First-principles data

| Formula | Symmetry | Case | Functional | Remark | Formation energy from the elements [eV per atom] | observed |
|---|---|---|---|---|---|---|
| Ta3Mo3Al2C4 | P3m1, trigonal | - | MACE-MPA-0 (machine-learned potential) | - | -0.43 | - |
| ZrSn2GeSi2N8 | Pm, monoclinic | - | LDA | - | -0.78 | - |
| Hf2TiC3 | Immm | - | SevenNet-l3i5 (machine-learned potential) | - | -0.93 | - |
| WTi3Si3Ge | Pm | - | PBEsol | doubtful: it includes the strain energy of another functional's geometry | -0.44 | - |
| SnBiInTe4 | R3m, rhombohedral | sheet, number of layers: 1 | LDA | - | -0.21 | - |
| MgCdZn2SeTe3 | Pm, monoclinic | - | PBE | - | -0.60 | - |
| TiNbRu2 | P4/mmm, tetragonal | - | revPBE | doubtful: it includes the strain energy of another functional's geometry | -0.45 | - |
| Hg5Se2Te3 | R3m | - | PET-MAD-S 1.6 (machine-learned potential) | - | -0.22 | - |
| magnesium metastannate (MgSnO3) | R32, rhombohedral | - | SevenNet-0 (machine-learned potential) | - | -2.11 | - |
| InAl3O6 | R3 | - | r2SCAN | doubtful: it includes the strain energy of another functional's geometry | -2.93 | - |
| TaS2 | R-3m | - | r2SCAN+rVV10 | doubtful: it includes the strain energy of another functional's geometry | -1.23 | TaS2 (phase not stated): formation enthalpy -354 kJ/mol (298.15 K) |
| Ni2As | P-62m, hexagonal | - | r2SCAN | doubtful: it includes the strain energy of another functional's geometry | -0.24 | - |
| Bi3SbSeS2Te3 | Cm | - | PBE+D3 | - | -0.26 | - |
| rubidium hexaiodostannate (Rb2SnI6) | Fm-3m, cubic | - | TPSS | doubtful: it includes the strain energy of another functional's geometry | -0.98 | - |
| PtPdGe2 | Pmn2_1, orthorhombic | - | r2SCAN | doubtful: it includes the strain energy of another functional's geometry | -0.46 | - |
| Sb6SSe2Te6 | Cm, monoclinic | - | r2SCAN+D3(BJ) | doubtful: it includes the strain energy of another functional's geometry | -0.16 | - |